DFT results

formula	case	method	remark	result
CH3 on Si-terminated tetragonal WSi2(112) in the presence of preadsorbed fluorine (16.9 × 10¹⁴ atoms/cm²)	surface cell area 1.24 nm²	r2SCAN+rVV10//rev-vdW-DF2	the same calculation in rev-vdW-DF2 missed its lab check on clean surfaces; the surface itself rearranges; the layer has a lower arrangement that the search missed; may include a further rebuilding of the surface	adsorption energy E_ads (negative = bound) -2.11 eV
β-Si3N4(0001) surface terminated with 6.0 NH2 and 6.0 NH per nm²	band of the N-H stretch of weakly hydrogen-bonded NH bonded to two Si (one mode per cell) at the reacting site after the step N-H* + Ru(EtCp)(dmpd) → N-Ru(EtCp)* + Hdmpd (dmpd = 2,4-dimethylpentadienyl), cell area 1.5 nm²	DFT-PBEsol	such values missed their lab check in r2SCAN+rVV10; the product may have lower forms	wave number (harmonic) 3208 1/cm